Simulation summary

According to DFT (r2SCAN), a Ga atom (bonded to 4 O; 3.59 Å from the defect) at interstitial H (charge -1; as a hydroxyl; nearest metals Zn at 2.4 Å, In at 2.6 Å, In at 3.0 Å, Ga at 3.2 Å and Ga at 3.2 Å) in low-density amorphous structure of InGaZnO4 at 5.24 grams per cubic centimetre (remark: not checked against measurements; a learned potential made the glass; metals trap two of the electrons, and in HSE06 such forms are almost never as stable as charge +1; includes a lasting rearrangement of the glass; without the cell's charged background, about 0.2 eV higher per unit of positive charge; with the core hole its sign may differ) has a Ga 1s BE shift (initial state only) vs. mean Ga BE of the defect-free film of 0.17 eV and an initial-state ΔBE(Ga 1s) vs. the same atom without the defect of 0.09 eV.

According to DFT (r2SCAN), a Ga atom (bonded to 4 O; 3.22 Å from the defect) at interstitial H (charge -1; as a hydroxyl; nearest metals Zn at 2.4 Å, Zn at 2.4 Å, Zn at 2.6 Å, In at 2.9 Å and In at 3.0 Å) in amorphous In-Ga-Zn oxide (In:Ga:Zn = 2:1:2) (remark: not checked against measurements; a learned potential made the glass; it may ionize in a larger cell; metals trap two of the electrons, and in HSE06 such forms are almost never as stable as charge +1; includes a lasting rearrangement of the glass; without the cell's charged background, about 0.2 eV higher per unit of positive charge; with the core hole its sign may differ) has a Ga 1s BE shift (initial state only) vs. mean Ga BE of the defect-free film of -0.14 eV and an initial-state ΔBE(Ga 1s) vs. the same atom without the defect of 0.09 eV.

According to DFT (r2SCAN), a Ga atom (bonded to 4 O; to 5 O without the defect; 2.11 Å from the defect) at an O vacancy (charge +2; the missing O was bonded to 2 In, 1 Ga and 1 Zn; nearest metals Ga at 2.1 Å, In at 2.4 Å, In at 2.5 Å, Zn at 2.7 Å and In at 3.0 Å) in In-Ga-Zn oxide (amorphous, 4:2:3 metal atomic ratio) (remark: not checked against measurements; a learned potential made the glass; without the cell's charged background, about 0.2 eV higher per unit of positive charge; with the core hole its sign may differ) has a Ga 1s BE shift (initial state only) vs. mean Ga BE of the defect-free film of 0.41 eV and an initial-state ΔBE(Ga 1s) vs. the same atom without the defect of 0.46 eV.

According to DFT (r2SCAN), a Ga atom (bonded to 4 O; 3.32 Å from the defect) at an O vacancy holding two H (charge +2; as one H on metal and a hydroxyl; the missing O was bonded to 1 In and 2 Ga; nearest metals Ga at 1.7 Å, Ga at 2.2 Å, In at 2.4 Å, In at 3.2 Å and Ga at 3.4 Å) in amorphous In-Ga mixed oxide with a molar In-to-Ga ratio of 3:1 (remark: not checked against measurements; a learned potential made the glass; includes a lasting rearrangement of the glass; without the cell's charged background, about 0.2 eV higher per unit of positive charge; with the core hole its sign may differ) has a Ga 1s BE shift (initial state only) vs. mean Ga BE of the defect-free film of 0.15 eV and an initial-state ΔBE(Ga 1s) vs. the same atom without the defect of 0.01 eV.

At the DFT (r2SCAN) level, a Ga atom (bonded to 5 O; 2.33 Å from the defect) at an O vacancy holding one H (charge +1; as H on metal; the missing O was bonded to 3 Ga; nearest metals Ga at 1.9 Å, Ga at 2.2 Å, Ga at 2.3 Å, Ga at 3.3 Å and Ga at 3.7 Å) in glassy Ga2O3 (remark: not checked against measurements; a learned potential made the glass; without the cell's charged background, about 0.2 eV higher per unit of positive charge; with the core hole its sign may differ) shows a Ga 1s BE shift (initial state only) vs. mean Ga BE of the defect-free film of 0.20 eV and an initial-state ΔBE(Ga 1s) vs. the same atom without the defect of 0.21 eV.

According to DFT (r2SCAN), a Ga atom (bonded to 4 O; 2.24 Å from the defect) at an O vacancy holding one H (charge +1; as H on metal; the missing O was bonded to 1 In, 1 Ga and 2 Zn; nearest metals In at 1.9 Å, Zn at 2.0 Å, Zn at 2.1 Å, Ga at 2.2 Å and Ga at 3.6 Å) in In-Ga-Zn oxide (amorphous, 2:1:1 metal atomic ratio) (remark: not checked against measurements; a learned potential made the glass; without the cell's charged background, about 0.2 eV higher per unit of positive charge; with the core hole its sign may differ) has a Ga 1s BE shift (initial state only) vs. mean Ga BE of the defect-free film of -0.19 eV and an initial-state ΔBE(Ga 1s) vs. the same atom without the defect of -0.12 eV.

At the DFT (r2SCAN) level, a Ga atom (bonded to 4 O; 3.74 Å from the defect) (the lower in shift of 2 such) at an O vacancy (charge 0; the missing O was bonded to 3 Ga; nearest metals Ga at 1.4 Å, Ga at 1.7 Å, Ga at 2.1 Å, Ga at 3.5 Å and Ga at 3.5 Å) in In-Ga-Zn oxide (amorphous, 1:3:2 metal atomic ratio) (remark: not checked against measurements; a learned potential made the glass; with the core hole its sign may differ) shows a Ga 1s BE shift (initial state only) vs. mean Ga BE of the defect-free film of -0.61 eV and an initial-state ΔBE(Ga 1s) vs. the same atom without the defect of -0.24 eV.

At the DFT (r2SCAN) level, a Ga atom (bonded to 5 O; 3.43 Å from the defect) at interstitial H (charge -1; as H on metal; nearest metals Zn at 1.6 Å, In at 2.3 Å, In at 2.6 Å, Ga at 3.4 Å and In at 3.6 Å) in In-Ga-Zn oxide (amorphous, 2:2:1 metal atomic ratio) (remark: not checked against measurements; a learned potential made the glass; usually not the lowest form at this charge; without the cell's charged background, about 0.2 eV higher per unit of positive charge; with the core hole its sign may differ) shows a Ga 1s BE shift (initial state only) vs. mean Ga BE of the defect-free film of -0.15 eV and an initial-state ΔBE(Ga 1s) vs. the same atom without the defect of -0.05 eV.

According to DFT (r2SCAN), a Ga atom (bonded to 4 O; 3.21 Å from the defect) at an O vacancy holding one H (charge -1; as H on metal; the missing O was bonded to 2 In and 2 Zn; nearest metals Zn at 2.0 Å, In at 2.3 Å, In at 2.4 Å, Ga at 2.5 Å and Zn at 2.6 Å) in In-Ga-Zn oxide (amorphous, 3:1:1 metal atomic ratio) (remark: not checked against measurements; a learned potential made the glass; it may ionize in a larger cell; metals trap two of the electrons, and in HSE06 such forms are almost never as stable as charge +1; without the cell's charged background, about 0.2 eV higher per unit of positive charge; with the core hole its sign may differ) has a Ga 1s BE shift (initial state only) vs. mean Ga BE of the defect-free film of 0.10 eV and an initial-state ΔBE(Ga 1s) vs. the same atom without the defect of -0.04 eV.

According to DFT (r2SCAN), a Ga atom (neighbours O at 1.87, 1.88, 1.89, 1.93 and 2.15 Å; nearest metal Ga at 3.10 Å) in amorphous In-Ga-Zn oxide (In:Ga:Zn = 1:1:2) (defect-free, quenched sample 4) (remark: not checked against measurements; a learned potential made the glass) has a Ga 1s BE shift (initial state only) vs. mean Ga BE of the defect-free film of -0.08 eV.

According to DFT (r2SCAN), a Ga atom (bonded to 4 O; 3.02 Å from the defect) at an O vacancy (charge 0; the missing O was bonded to 2 In and 1 Ga; nearest metals Ga at 1.6 Å, In at 1.9 Å, In at 2.4 Å, Ga at 3.0 Å and Ga at 3.4 Å) in amorphous In-Ga mixed oxide with a molar In-to-Ga ratio of 1:2 (remark: not checked against measurements; a learned potential made the glass; with the core hole its sign may differ) has a Ga 1s BE shift (initial state only) vs. mean Ga BE of the defect-free film of 0.16 eV and an initial-state ΔBE(Ga 1s) vs. the same atom without the defect of 0.02 eV.

At the DFT (r2SCAN) level, a Ga atom (bonded to 4 O; 3.34 Å from the defect) at an O vacancy (charge 0; the missing O was bonded to 1 In and 2 Ga; nearest metals In at 1.7 Å, Ga at 1.8 Å, Ga at 2.5 Å, Ga at 3.3 Å and In at 3.4 Å) in amorphous In-Ga oxide (In:Ga = 2:1) (remark: not checked against measurements; a learned potential made the glass; includes a lasting rearrangement of the glass; with the core hole its sign may differ) shows a Ga 1s BE shift (initial state only) vs. mean Ga BE of the defect-free film of -0.26 eV and an initial-state ΔBE(Ga 1s) vs. the same atom without the defect of 0.07 eV.

At the DFT (r2SCAN) level, a Ga atom (bonded to 4 O; 3.63 Å from the defect) at an O vacancy holding two H (charge +2; as one H on metal and a hydroxyl; the missing O was bonded to 1 Ga and 3 Zn; nearest metals Ga at 1.8 Å, Zn at 2.1 Å, Zn at 2.3 Å, Zn at 2.8 Å and Zn at 3.3 Å) in In-Ga-Zn oxide (amorphous, 1:3:6 metal atomic ratio) (remark: not checked against measurements; a learned potential made the glass; the structure isn't a minimum in HSE06; without the cell's charged background, about 0.2 eV higher per unit of positive charge; with the core hole its sign may differ) shows a Ga 1s BE shift (initial state only) vs. mean Ga BE of the defect-free film of -0.14 eV and an initial-state ΔBE(Ga 1s) vs. the same atom without the defect of -0.06 eV.

At the DFT (r2SCAN) level, a Ga atom (bonded to 4 O; to 5 O without the defect; 3.13 Å from the defect) at an O vacancy (charge +2; the missing O was bonded to 2 Ga and 1 Zn; nearest metals Zn at 2.6 Å, Ga at 2.9 Å, Ga at 3.0 Å, Ga at 3.1 Å and Ga at 3.2 Å) in amorphous Ga-Zn oxide (Ga:Zn = 2:1) (remark: not checked against measurements; a learned potential made the glass; without the cell's charged background, about 0.2 eV higher per unit of positive charge; with the core hole its sign may differ) shows a Ga 1s BE shift (initial state only) vs. mean Ga BE of the defect-free film of -0.03 eV and an initial-state ΔBE(Ga 1s) vs. the same atom without the defect of 0.43 eV.

According to DFT (r2SCAN), a Ga atom (bonded to 4 O; 3.65 Å from the defect) at an O vacancy holding two H (charge 0; as two H on metals; the missing O was bonded to 2 In and 1 Ga; nearest metals Ga at 1.9 Å, In at 2.1 Å, In at 2.2 Å, Ga at 3.6 Å and In at 3.7 Å) in amorphous In-Ga oxide (In:Ga = 1:1) (remark: not checked against measurements; a learned potential made the glass; with the core hole its sign may differ) has a Ga 1s BE shift (initial state only) vs. mean Ga BE of the defect-free film of 0.11 eV and an initial-state ΔBE(Ga 1s) vs. the same atom without the defect of 0.04 eV.

At the DFT (r2SCAN) level, a Ga atom (bonded to 4 O; 3.92 Å from the defect) at interstitial H (charge -1; as a hydroxyl; nearest metals In at 2.5 Å, In at 2.6 Å, In at 2.6 Å, Ga at 2.9 Å and In at 3.0 Å) in In-Ga-Zn oxide (amorphous, 1:2:1 metal atomic ratio) (remark: not checked against measurements; a learned potential made the glass; it may ionize in a larger cell; metals trap two of the electrons, and in HSE06 such forms are almost never as stable as charge +1; includes a lasting rearrangement of the glass; without the cell's charged background, about 0.2 eV higher per unit of positive charge; with the core hole its sign may differ) shows a Ga 1s BE shift (initial state only) vs. mean Ga BE of the defect-free film of -0.17 eV and an initial-state ΔBE(Ga 1s) vs. the same atom without the defect of 0.01 eV.